First-principles data

[transition-state theory on optB88-vdW//r2SCAN+rVV10] bare Ru(0001) surface, reaction [C4H9S]* + RuCpEt(CO)2 → Et* + [C4H9S]Ru(C5H5)(CO)2 (RuCpEt(CO)2 = dicarbonyl(cyclopentadienyl)(ethyl)ruthenium) at a full inhibitor layer of butanethiol (bound by BuSH → C4H9S* + ½ H2; 5.7 per nm²), lateral cell area 1.57 nm², under 10 Pa of gas (remark: not checked against measurements; from a constrained structure, not a true saddle; with estimated vibrations): log k (base 10, k in s⁻¹) for the surface reaction from the adsorbed state at 250 °C = -45.9
[transition-state theory on optB88-vdW//r2SCAN+rVV10] bare W(110) surface, reaction [C5H14NSi]* + Hf(NEtMe)4 → NEtMe* + [C5H14NSi]Hf(NEtMe)3* (Hf(NEtMe)4 = tetrakis(ethylmethylamido)hafnium) at a full inhibitor layer of (dimethylamino)trimethylsilane (bound by SiMe3(NMe2) → SiC5H14N* + ½ H2; 2.0 per nm²), lateral cell area 1.48 nm², under 10 Pa of gas (remark: not checked against measurements; from a constrained structure, not a true saddle; its electronic state is in doubt; with estimated vibrations): log k (base 10, k in s⁻¹) for the surface reaction from the adsorbed state at 250 °C = -14.0